First-principles data

Q: What does r²SCAN+rVV10 give for Sr substituting for Ba in Ba6HfO8 (Fm-3m) (1 in 12) (remark: doubtful: it includes the strain energy of another functional's geometry)?
A: The substitution energy E_sub is -0.22 eV.

Task: estimate the DFT (r2SCAN) result for substitutional silver on the copper site in CrInCuS₄ (#74) (1 in every 4 substituted).
Answer: substitution energy E_sub 0.51 eV